ZrTiAs [No. 139] was studied in r2SCAN meta-GGA, where its Drude plasma frequency equals 3.51 eV, its Fermi velocity v_F (rms) equals 4.33 ×10⁵ m/s, its figure of merit ρ_0λ equals 18.0 ×10⁻¹⁶ Ω m², its lowest free-carrier plasma energy equals 1.89 eV, its highest plasma frequency ω_p in any direction equals 4.08 eV and its ρλ along the most favorable axis equals 13.4 ×10⁻¹⁶ Ω m².